Simulation summary

Q: What does r²SCAN give for SbSc3Te2 in C2/c?
A: The mean atomic volume is 25.6 Å^3/atom.

Task: estimate the optB86b-vdW result for a neutral germanium vacancy defect (site 4 of 8) in Ge8SSe3Te4 in Pm (32-atom cell, from the pure elements) (remark: doubtful: it includes the strain energy of another functional's geometry).
Answer: energy of formation 0.84 eV

Q: What does HSE06 give for the (11-20) facet of Cu2Ga2MgSc in P-3m1 (10.6 Å film)?
A: The density of electronic states g(E) within roughly 0.2 eV on either side of the Fermi level is 0.394 states/eV per atom.

Task: estimate the GGA-PBEsol result for nitrogen on the carbon site (site 1 of 3) in C3Ge2Si3 in Pm (1 in 12).
Answer: substitution energy 0.01 eV

Q: What does GGA-PBEsol give for CNbTa3 in C2/m?
A: The formation energy per atom is -0.32 eV/atom.

Task: estimate the GGA-PBEsol result for silicon on the gallium site in Ga2MgZr in P4/mmm (1 in 16).
Answer: density of electronic states g(E) within roughly 0.4 eV on either side of the Fermi level 0.344 states/eV per atom

Q: What does N12 give for Al2Ti3 in C2/m?
A: The density of electronic states g(E) within roughly 0.4 eV on either side of the Fermi level is 1.047 states/eV per atom and the max. atomic spin moment ms is 0.000 μ_B.

Q: What does r2SCAN+SOC give for the (1 1 0) facet of AlPtRuZn in F-43m (8.5 Å film) (remark: doubtful)?
A: The density of electronic states g(E) within roughly 0.2 eV on either side of the Fermi level is 0.586 states/eV per atom.

Q: What does r2SCAN+rVV10 give for niobium on the vanadium site (next to 8 V) in RuV7 in Im-3m (1 in 28) (remark: doubtful: it includes the strain energy of another functional's geometry)?
A: The substitution energy is 0.37 eV.

Task: estimate the PET-MAD-S 1.6 (machine-learned potential) result for antifluorite potassium polonide.
Answer: longitudinal sound velocity vl (polycrystalline) 2.529 km s⁻¹, speed of sound (shear waves, polycrystal) 1.427 km s⁻¹ and elastic Debye temperature θD 130.0 K

Q: What does HSE06 give for the (1 1 0) facet of Ga2MnPd3 in P4/mmm (6.6 Å film)?
A: The workfunction is 4.55 eV.

Task: estimate the HSE06+D3(BJ) result for a neutral selenium vacancy defect (3-fold site) in tin sesquiselenide in R-3m (35-atom cell, Sn-rich) (remark: doubtful: it includes the strain energy of another functional's geometry).
Answer: energy of formation 0.54 eV

Q: What does HSE06 give for the (0 1 0) facet of AlAu2Pd3 in Cmmm (12.4 Å film)?
A: The calculated electronic band gap is 0.00 eV.

Q: What does HSE06 give for titanium on the zirconium site (5-fold site) in N3Zr4 in P-1 (1 in 16) (remark: doubtful: it includes the strain energy of another functional's geometry)?
A: The substitution energy is 0.40 eV.

Task: estimate the DSH result for antimony on the arsenic site in chalcopyrite zinc silicon arsenide (1 in 16).
Answer: calculated maximum gap around the Fermi energy 1.728 eV and calculated energy separation between the highest filled and lowest empty states 1.728 eV
Measurements on undoped ZnSiAs2 (chalcopyrite, I-42d) find a band gap of 1.7 eV (298 K).

Q: What does BEEF-vdW give for the (10-11) facet of In4NiPt2 in R-3m (10.9 Å film) (remark: doubtful: it includes the strain energy of another functional's geometry)?
A: The E_surf is 0.71 J m-2.